Calculated properties

Calculations on monoclinic zinc manganese indium sulfide ZnMnIn4S8 [Cm] with r2SCAN+rVV10 yield an exfoliation energy of 21.6 meV/Å², an exfoliation energy E_exf of 40 meV/atom, a vacuum level difference between the two sides of the monolayer of 1.67 eV and a layer thickness d (between outermost atomic centres) of 9.55 Å.
Calculations on TaMoTe4 [Pmn21] with r2SCAN+rVV10 yield an exfoliation energy of 24.8 meV/Å², an exfoliation energy E_exf of 95 meV/atom, an E_exf (unrelaxed layer) of 29.8 meV/Å², a monolayer density of states at the Fermi level of 0.28 per eV per atom and a Φ_monolayer of 5.00 eV.
Calculations on triclinic C8H7EuO9S [P-1] with r2SCAN+rVV10 yield an exfoliation energy of 17.4 meV/Å², an exfoliation energy E_exf of 21 meV/atom, an E_exf (unrelaxed layer) of 26.4 meV/Å² and a monolayer ionization energy of 7.00 eV.
With r2SCAN+rVV10, we obtain for monoclinic cobalt palladium tantalum sulfide Co2PdTa4S12 [C2/m] an exfoliation energy of 21.9 meV/Å², an exfoliation energy E_exf of 66 meV/atom and a monolayer ionization energy of 5.98 eV.
Calculations on tetragonal GdSbO2Br2 [P4mm] with r2SCAN+rVV10 yield an exfoliation energy of 25.3 meV/Å², an exfoliation energy E_exf of 62 meV/atom, an E_exf (unrelaxed layer) of 32.4 meV/Å² and a vacuum level difference between the two sides of the monolayer of 1.51 eV.
Calculations on orthorhombic ErSeI [Pmmn] with r2SCAN+rVV10 (remark: 4f levels left out) yield an exfoliation energy of 12.7 meV/Å², an exfoliation energy E_exf of 49 meV/atom, a monolayer ionization energy of 6.56 eV, a monolayer electron affinity χ of 3.82 eV and a layer thickness d (between outermost atomic centres) of 6.58 Å.
Calculations on Yb2Cu3(TeO3)4Cl4 [P-1] with r2SCAN+rVV10 yield an exfoliation energy of 28.4 meV/Å², an exfoliation energy E_exf of 49 meV/atom, a monolayer ionization energy of 6.78 eV and a monolayer electron affinity χ of 6.46 eV.
With r2SCAN+rVV10, we obtain for hexagonal vanadium diselenide (VSe2) [P63/mmc] an exfoliation energy of 21.4 meV/Å², an exfoliation energy E_exf of 69 meV/atom, a monolayer ionization energy of 5.92 eV, a monolayer electron affinity χ of 5.27 eV and a net magnetic moment of the monolayer of 1 μB per formula unit.